DFT results

Formula & System & Method & Remark & Result \\
\hline
hydroxylated anatase TiO₂(001) slab with 4.7 terminally bound OH per nm² of surface & C atom (bonded to 2 H, O and C) of intact adsorbed BuOH, adsorbed at an areal density of 0.78/nm² & PBEsol ΔSCF on r2SCAN+rVV10 geometries & not checked against measurements; the real surface's full reconstruction is left out & core-level C 1s binding-energy shift (relative to C bonded to 2 H, O and C in gaseous BuOH) -0.09 eV \\
Co(CO)₄* dissociation to Co(CO)₃* and CO* on the Si-terminated CoSi₂(111) surface at a precoverage of 5.4 I nm⁻² & periodic surface cell of 1.12 square nanometres & harmonic transition-state theory on RPBE//rev-vdW-DF2 & the barrier may be too high, as the path starts above the reactants' lowest state; may be too fast, as any rise to the separated fragments isn't counted; the reactant is unbound in this method, so this means little & log10(k_f/s⁻¹) at 200 °C 5.7; log10(k_f/s⁻¹) at 300 °C 6.8; log10(k_f/s⁻¹) at 400 °C 7.6 \\